Simulation summary

Crystal; Space group; Case; Theory; Remark; Average electron effective mass [m₀]; lab value
Sc2Se2Te; -; two-dimensional crystal; PBE+SOC; -; 0.74; -
In2GaAlO6; R3; -1% uniaxial strain along [0001]; revPBE; -; 0.24; -
IrO4Ta; P2_1/c; at 20 GPa; r²SCAN+D3(BJ)-ATM; -; 0.84; -
HfO6Sr2Ti; P4/mcc; -; PBE; doubtful; 0.88; -
AlIn2GaAs4; P-42m; -0.8% uniaxial strain along [001]; rSCAN; -; 0.05; -
AsB3NP; P3m1; -; PBEsol; doubtful: the gap is so narrow that the bands may be inverted; 0.32; -
cristobalite-type boron phosphate; -; -; PBEsol; -; 0.58; -
sodium lanthanum titanate; Amm2; -; PBE; -; 0.59; -
Sc2CH2; I-4m2; -; PBEsol; -; 2.04; -
AlGaIn4S3Se3; Cm; -; PBE+D3(BJ); -; 0.25; -
CdGeMgO6Sn; R3; -2% uniaxial strain along [1-100]; r²SCAN; -; 0.26; -
anatase titanium dioxide; -; +1.6% biaxial strain in the (100) plane, other dimensions held; LDA+U; -; 0.65; unstrained TiO2 (anatase, I41/amd): electron mass = 1 m_e (single crystal)